compound	symmetry	case	functional	net magnetic moment [μB/atom]
Co3NiB2	Fmm2	uniaxially strained by +1.5% along [010]	DFT-PBE	0.46